According to r2SCAN+rVV10, Tl2PtBrCl5 in I4mm has an average volume of thallium atoms by Bader partitioning of 29.3 Å³, an average volume of platinum atoms by Bader partitioning of 14.3 Å³, an average volume of bromine atoms by Bader partitioning of 29.3 Å³ and an average volume of chlorine atoms by Bader partitioning of 26.4 Å³.
At the r2SCAN level, Co2Y13 in P-1 shows an average volume of yttrium atoms by Bader partitioning of 28.9 Å³ and an average volume of cobalt atoms by Bader partitioning of 37.6 Å³.
At the r2SCAN+rVV10 level, C15H11NOS2 in P-1 shows an average volume of carbon atoms by Bader partitioning of 10.1 Å³, an average volume of hydrogen atoms by Bader partitioning of 6.6 Å³, an average volume of oxygen atoms by Bader partitioning of 17.7 Å³, an average volume of nitrogen atoms by Bader partitioning of 15.8 Å³ and an average volume of sulfur atoms by Bader partitioning of 25.2 Å³.
According to r2SCAN, AlIr3Sc4 in P4/mmm has an average volume of scandium atoms by Bader partitioning of 10.0 Å³, an average volume of iridium atoms by Bader partitioning of 26.3 Å³ and an average volume of aluminum atoms by Bader partitioning of 18.1 Å³.
According to r2SCAN+U, Ho2CuB8O16 in Pbam has an average volume of holmium atoms by Bader partitioning of 12.7 Å³, an average volume of copper atoms by Bader partitioning of 9.2 Å³, an average volume of boron atoms by Bader partitioning of 1.4 Å³ and an average volume of oxygen atoms by Bader partitioning of 13.5 Å³.
According to r2SCAN, Al2Au5Cu5 in C2/m has an average volume of copper atoms by Bader partitioning of 12.1 Å³, an average volume of gold atoms by Bader partitioning of 20.0 Å³ and an average volume of aluminum atoms by Bader partitioning of 6.9 Å³.
At the r2SCAN level, Sc4AsS2 in Cmcm shows an average volume of scandium atoms by Bader partitioning of 12.9 Å³, an average volume of arsenic atoms by Bader partitioning of 32.6 Å³ and an average volume of sulfur atoms by Bader partitioning of 25.0 Å³.
At the r2SCAN+rVV10 level, C2H5N11O2 in P-1 shows an average volume of carbon atoms by Bader partitioning of 5.1 Å³, an average volume of hydrogen atoms by Bader partitioning of 2.4 Å³, an average volume of oxygen atoms by Bader partitioning of 15.8 Å³ and an average volume of nitrogen atoms by Bader partitioning of 12.6 Å³.
At the r2SCAN level, Au5Ir2Ba12 in C2/m shows an average volume of barium atoms by Bader partitioning of 37.7 Å³, an average volume of iridium atoms by Bader partitioning of 40.1 Å³ and an average volume of gold atoms by Bader partitioning of 54.0 Å³.
At the r2SCAN+rVV10 level, IrLa3Br3 in I4_132 shows an average volume of lanthanum atoms by Bader partitioning of 23.7 Å³, an average volume of iridium atoms by Bader partitioning of 35.1 Å³ and an average volume of bromine atoms by Bader partitioning of 38.2 Å³.
According to r2SCAN, In2Ga7Sn in Cmmm has an average volume of indium atoms by Bader partitioning of 27.2 Å³, an average volume of gallium atoms by Bader partitioning of 20.0 Å³ and an average volume of tin atoms by Bader partitioning of 25.4 Å³.
At the r2SCAN level, MoW in P2_1/m shows an average volume of tungsten atoms by Bader partitioning of 16.5 Å³ and an average volume of molybdenum atoms by Bader partitioning of 15.1 Å³.
At the r2SCAN+U level, CdCu3K4F12 in Im-3m shows an average volume of potassium atoms by Bader partitioning of 18.3 Å³, an average volume of copper atoms by Bader partitioning of 8.5 Å³, an average volume of cadmium atoms by Bader partitioning of 13.3 Å³ and an average volume of fluorine atoms by Bader partitioning of 13.9 Å³.
According to r2SCAN+U, MgFe4P4O16 in P-1 has an average volume of magnesium atoms by Bader partitioning of 4.9 Å³, an average volume of iron atoms by Bader partitioning of 10.6 Å³, an average volume of phosphorus atoms by Bader partitioning of 2.8 Å³ and an average volume of oxygen atoms by Bader partitioning of 16.9 Å³.
According to r2SCAN+U+rVV10, CrCoI6 in C2/c has an average volume of cobalt atoms by Bader partitioning of 12.5 Å³, an average volume of chromium atoms by Bader partitioning of 11.5 Å³ and an average volume of iodine atoms by Bader partitioning of 40.6 Å³.
At the r2SCAN level, YSrSi2 in Amm2 shows an average volume of strontium atoms by Bader partitioning of 19.3 Å³, an average volume of yttrium atoms by Bader partitioning of 19.3 Å³ and an average volume of silicon atoms by Bader partitioning of 29.7 Å³.
At the r2SCAN level, Zn2Pd9Ta in P4/mmm shows an average volume of tantalum atoms by Bader partitioning of 12.5 Å³, an average volume of palladium atoms by Bader partitioning of 15.8 Å³ and an average volume of zinc atoms by Bader partitioning of 11.5 Å³.
At the r2SCAN level, Zn2Pt3Sc2 in C2/m shows an average volume of scandium atoms by Bader partitioning of 10.1 Å³, an average volume of platinum atoms by Bader partitioning of 23.2 Å³ and an average volume of zinc atoms by Bader partitioning of 14.0 Å³.
At the r2SCAN+U level, AgMgPuCl6 in P-31c shows an average volume of silver atoms by Bader partitioning of 20.6 Å³, an average volume of magnesium atoms by Bader partitioning of 5.5 Å³, an average volume of plutonium atoms by Bader partitioning of 20.6 Å³ and an average volume of chlorine atoms by Bader partitioning of 30.8 Å³.
At the r2SCAN level, Ag2RhMg6 in P-3m1 shows an average volume of magnesium atoms by Bader partitioning of 8.1 Å³, an average volume of rhodium atoms by Bader partitioning of 33.1 Å³ and an average volume of silver atoms by Bader partitioning of 41.6 Å³.
At the r2SCAN+U level, V2MgO2F6 in C2 shows an average volume of magnesium atoms by Bader partitioning of 5.4 Å³, an average volume of vanadium atoms by Bader partitioning of 7.0 Å³, an average volume of oxygen atoms by Bader partitioning of 13.8 Å³ and an average volume of fluorine atoms by Bader partitioning of 14.8 Å³.
At the r2SCAN level, Ga4Cu3MgY2 in P-4m2 shows an average volume of yttrium atoms by Bader partitioning of 16.3 Å³, an average volume of magnesium atoms by Bader partitioning of 6.2 Å³, an average volume of copper atoms by Bader partitioning of 18.1 Å³ and an average volume of gallium atoms by Bader partitioning of 21.0 Å³.
According to r2SCAN+rVV10, K3Tl5Br8 in R-3m has an average volume of potassium atoms by Bader partitioning of 21.8 Å³, an average volume of thallium atoms by Bader partitioning of 33.2 Å³ and an average volume of bromine atoms by Bader partitioning of 42.4 Å³.
At the r2SCAN level, Y2Sn3 in P4/m shows an average volume of yttrium atoms by Bader partitioning of 17.6 Å³ and an average volume of tin atoms by Bader partitioning of 32.5 Å³.
At the r2SCAN+rVV10 level, C15H11CuN11 in P-1 shows an average volume of copper atoms by Bader partitioning of 9.9 Å³, an average volume of carbon atoms by Bader partitioning of 9.9 Å³, an average volume of nitrogen atoms by Bader partitioning of 13.9 Å³ and an average volume of hydrogen atoms by Bader partitioning of 6.0 Å³.
At the r2SCAN+U level, LiZn2Mn3O8 in C2/m shows an average volume of lithium atoms by Bader partitioning of 2.7 Å³, an average volume of zinc atoms by Bader partitioning of 10.4 Å³, an average volume of manganese atoms by Bader partitioning of 7.1 Å³ and an average volume of oxygen atoms by Bader partitioning of 11.9 Å³.
According to r2SCAN+rVV10, ScBi2Rb3Se6 in C2/m has an average volume of rubidium atoms by Bader partitioning of 28.2 Å³, an average volume of bismuth atoms by Bader partitioning of 23.9 Å³, an average volume of scandium atoms by Bader partitioning of 11.3 Å³ and an average volume of selenium atoms by Bader partitioning of 36.4 Å³.
According to r2SCAN+rVV10, C16H13BrN4O4S in P-1 has an average volume of carbon atoms by Bader partitioning of 9.9 Å³, an average volume of hydrogen atoms by Bader partitioning of 6.2 Å³, an average volume of oxygen atoms by Bader partitioning of 17.5 Å³, an average volume of nitrogen atoms by Bader partitioning of 11.7 Å³, an average volume of sulfur atoms by Bader partitioning of 5.5 Å³ and an average volume of bromine atoms by Bader partitioning of 36.2 Å³.
According to r2SCAN+rVV10, Rb5SbS4Br2 in Amm2 has an average volume of rubidium atoms by Bader partitioning of 29.1 Å³, an average volume of antimony atoms by Bader partitioning of 19.1 Å³, an average volume of sulfur atoms by Bader partitioning of 39.1 Å³ and an average volume of bromine atoms by Bader partitioning of 45.1 Å³.
According to r2SCAN, ScAuSrS3 in Pnma has an average volume of strontium atoms by Bader partitioning of 18.4 Å³, an average volume of gold atoms by Bader partitioning of 20.6 Å³, an average volume of scandium atoms by Bader partitioning of 10.2 Å³ and an average volume of sulfur atoms by Bader partitioning of 27.0 Å³.
According to r2SCAN, Zn2La2Si in C2/m has an average volume of lanthanum atoms by Bader partitioning of 25.5 Å³, an average volume of zinc atoms by Bader partitioning of 23.0 Å³ and an average volume of silicon atoms by Bader partitioning of 25.6 Å³.
At the r2SCAN level, LaCN2Br in P2_1/m shows an average volume of lanthanum atoms by Bader partitioning of 19.5 Å³, an average volume of carbon atoms by Bader partitioning of 5.7 Å³, an average volume of nitrogen atoms by Bader partitioning of 15.4 Å³ and an average volume of bromine atoms by Bader partitioning of 29.1 Å³.